With LAK on r2SCAN geometries, we obtain for an O atom (bonded to 2 In and 1 Ga; 1.70 Å from the defect) at interstitial H (charge -1; as a hydroxyl; nearest metals Zn at 2.5 Å, Zn at 2.6 Å, In at 2.6 Å, In at 2.8 Å and Ga at 2.9 Å) in amorphous form of InGaZnO₄ (remark: such values missed their lab check; a learned potential made the glass; metals trap two of the electrons, and in HSE06 such forms are almost never as stable as charge +1; includes a lasting rearrangement of the glass) a quadrupole coupling C_Q of ¹⁷O of 3.01 MHz.
With r²SCAN, we obtain for an O atom (bonded to 1 Ga and 3 Zn; 3.40 Å from the defect) at an O vacancy (charge 0; the missing O was bonded to 2 In and 2 Zn; nearest metals Zn at 1.7 Å, In at 2.2 Å, In at 2.6 Å, Zn at 3.0 Å and Ga at 3.1 Å) in a-InGaZnO (In:Ga:Zn = 1:1:2) (remark: such values missed their lab check; a learned potential made the glass) a quadrupole coupling C_Q of ¹⁷O of 3.65 MHz and a field-gradient asymmetry η of 0.22.